* O vacancy close to the interface between SiO2 and the underlying Si3N4, 1.4 Å into the amorphous SiO2 from interface 2, at a site bonded to 2 Si: HSE06 (remark: one site in one model; shallow levels aren't counted; the defect moves or rebonds away from this site) stable charge state at the VBM of amorphous Si3N4 2 e, stable charge state at the CBM of amorphous Si3N4 0.00 e